LAK ΔSCF on r²SCAN geometries gives a Ga atom (neighbours O at 1.80, 1.81 and 1.88 Å; H at 1.61 Å; nearest metal Ga at 3.01 Å; 1.61 Å from the defect) at an O vacancy holding one H (charge +1; as H on metal; the missing O was bonded to 2 In and 1 Ga; nearest metals Ga at 1.8 Å, In at 2.0 Å, In at 2.4 Å, Zn at 3.2 Å and Zn at 3.3 Å) in a-InGaZnO4 (cooling rate 3 K/ps) (remark: not checked against measurements; a learned potential made the glass; without the cell's charged background, about 0.2 eV higher per unit of positive charge) a ΔBE(Ga 2p) relative to the Ga mean in the defect-free film of 0.47 eV.
LAK ΔSCF on r²SCAN geometries predicts that a Ga atom (neighbours O at 1.83, 1.93, 2.03 and 2.11 Å; H at 1.62 Å; nearest metal In at 3.10 Å; 1.62 Å from the defect) at an O vacancy holding two H (charge 0; as two H on metals; the missing O was bonded to 3 In and 1 Ga; nearest metals Ga at 1.9 Å, In at 2.2 Å, In at 2.3 Å, In at 2.5 Å and In at 3.4 Å) in amorphous In-Ga-O with In:Ga = 2:1 (remark: not checked against measurements; a learned potential made the glass) has a ΔBE(Ga 2p) relative to the Ga mean in the defect-free film of -0.17 eV.